crystal  space group  case  theory  theoretical smallest direct gap [eV]
KGaF4  I-4m2  -  HSE06@PBE  7.508
Sn3GeSi2N8  Pm  +1% uniaxial strain along [001]  PBEsol+D3  0.996